Simulation summary

| Compound | Symmetry | Theory | Resistivity at 300 K [μΩ cm] |
|---|---|---|---|
| SrCaCuGa | R3m, no. 160 | PBEsol | 35.0 |